DFT results

HISS predicts that the (11-20) surface of Ge5Si4C [R3m] (3.8 Å film) has a calculated band gap of 0.45 eV.